Computed values

* orthorhombic TaNbAsP (No. 44), -1.5% biaxial strain in the (001) plane: MACE-MPA-0 (machine-learned potential) energy relative to the unstrained cell 9.132 meV/atom, mean in-plane stress, positive in tension -6.012 GPa
* CdZnS2 (P3m1), +1.5% uniaxial strain along [1-100]: PET-MAD-S 1.6 (machine-learned potential) energy relative to the unstrained cell 0.860 meV/atom, uniaxial stress, positive in tension 0.869 GPa
* α-Ti (P63/mmc), +0.5% biaxial strain in the (0001) plane: PET-MAD-S 1.6 (machine-learned potential) energy relative to the unstrained cell 0.558 meV/atom, mean in-plane stress, positive in tension 1.023 GPa
* LaYAl2S6 (R32), +2.4% biaxial strain in the (0001) plane, other dimensions held: PBEsol energy relative to the unstrained cell 15.06 meV/atom, mean in-plane stress, positive in tension 5.020 GPa